Computed values

With r²SCAN, we obtain for Ca3Al4Si4 (Immm) a net magnetization of 0.00 μ_B/atom.